DFT results

When a (001)-oriented surface of Mg2PdSn2 (I4_1/amd) (14.7 Å slab) is calculated with HISS, the computed band gap is 0.0 eV. When a (11-20)-oriented surface of Pb4SSe2Te (R3m) (6.5 Å slab) is calculated with HSE03, the computed band gap is 1.0 eV. We ran DFT-HSE06 on the (001) surface of RhSbS (P213) (12.0 Å film) and found that its computed band gap is 0.8 eV. We ran evGW0@r2SCAN on K4SrCd3Bi4 (I-42m) and found that its computed band gap is 0.5 eV. We ran DFT (LDA) on a (10-11) film of AlP3 (about 10 Å thick, with Ge for the outermost Al) and found that its computed band gap is 0.0 eV. When Mn6CN2 (P-31m) is calculated with DFT-HSE06, the computed band gap is 0.0 eV. When LaPtI (P-3m1) is calculated with HISS, the computed band gap is 1.4 eV. We ran M06-SX on ordered Cd0.5Hg0.5O (C2/m) and found that its computed band gap is 2.2 eV. When a (100)-oriented surface of In2Te (C2/m) (12.5 Å slab) is calculated with DFT-HSE06, the computed band gap is 0.0 eV. When HfZr3NbN5 (I4mm) is calculated with DFT-HSE06, the computed band gap is 0.0 eV. When CeRhP (I4_1md) is calculated with DFT-HSE06, the computed band gap is 0.0 eV. We ran PBEsol+DMFT on La3CoGa3Sn2 (P-62m) and found that its computed band gap is 0.0 eV. When HfZrTiTe6 (Cm) is calculated with r2SCAN+D3(BJ), the computed band gap is 0.0 eV. When Pu2O2S (P-3m1) is calculated with DFT-PBEsol (remark: doubtful), the computed band gap is 0.0 eV. We ran WC on MgIn2Te4 (Ama2) and found that its computed band gap is 0.5 eV. We ran HSE03+SOC on CuBSSe (I2_12_12_1) and found that its computed band gap is 2.4 eV. When the (001) surface of BaIrAs2 (Cmcm) (4.5 Å film) is calculated with HSEsol, the computed band gap is 0.0 eV. When the (100) surface of K2HOBr (P21/m) (19.0 Å film) is calculated with DFT-HSE06, the computed band gap is 4.8 eV. We ran DFT-HSE06 on a (010)-oriented surface of Rb2AgNbS4 (Fddd) (13.5 Å slab) and found that its computed band gap is 2.7 eV. We ran r2SCAN+rVV10 on a two-dimensional crystal of AsP5 (Cm) (N = 2 layers) and found that its computed band gap is 0.8 eV. When a (110)-oriented surface of BaCaZnAs2 (Cmc2_1) (8.4 Å slab) is calculated with HSEsol, the computed band gap is 1.7 eV. When a (100)-oriented surface of La2Ni4P3 (I-4m2) (7.9 Å slab) is calculated with DFT-HSE06, the computed band gap is 0.0 eV. When SrGa6 (P4/nbm) is calculated with HISS, the computed band gap is 0.0 eV. When Zr2PdGe2 (P4/mbm) is calculated with DFT-r2SCAN, the computed band gap is 0.0 eV.